Calculated properties

1. TiVMoPt (space group F-43m): PBEsol theoretical energy gap 0.00 eV
2. B2 CuPd: r2SCAN ν_H 0.368
3. RhSb (space group P63/mmc): r2SCAN length of lattice vector a 3.983 angstrom, length of lattice vector c 5.580 angstrom, mass per unit volume 9.733 g cm⁻³, mean nearest-neighbour distance 2.690 angstrom [experiment: RhSb (Pnma): density = 10.27 g/cm³ (X-ray)]
4. Al3Ga2N4P (space group Imm2): r2SCAN mean atomic volume 12.3 Å^3/atom
5. Ir4P4Te3S (space group R3): PET-OMat-S (machine-learned potential) speed of sound (shear waves, polycrystal) 3.142 km/s, Debye temperature Θ_D from the average sound velocity 396.0 K
6. ScCaNaF6 (space group P3): HSE06 formation enthalpy -3.80 eV atom⁻¹
7. BAlIn2N3P (space group Amm2): HSE06 theoretical energy gap 1.08 eV
8. ordered Ga0.75Al0.25P0.5Sb0.5 (space group Pmm2): optPBE-vdW formation enthalpy -0.27 eV atom⁻¹